Formula & Space group & Case & Method & ΔE (PBEsol) with respect to the trial's reported lower-lying structure [meV/atom] \\
\hline
SrP2O6 & C2 & compare: structure & PBEsol against the same structure & 43 \\
anticotunnite sodium sulphide & - & compare: structure & PBEsol against the same structure & 29 \\
ZrCuZn & Imma & compare: structure & PBEsol against the same structure & 53 \\